Formula, System, Functional, Remark, Initial-state ΔBE(O 1s) vs. the O mean in the defect-free film [eV], "O 1s binding energy shift without final-state effects, relative to the same atom in the absence of the defect [eV]"
amorphous InGaZnO4 cooled from the melt at 3 K/ps, "O atom (bonded to 1 In, 1 Ga and 1 Zn; 2.88 Å from the defect) at an O vacancy (charge +2; the missing O was bonded to 2 Ga and 1 Zn; nearest metals Ga at 1.9 Å, Zn at 1.9 Å, Ga at 2.0 Å, Zn at 3.2 Å and Zn at 3.3 Å)", r²SCAN, "not checked against measurements; a learned potential made the glass; without the cell's charged background, about 0.2 eV higher per unit of positive charge; with the core hole its sign may differ", -0.72, -0.11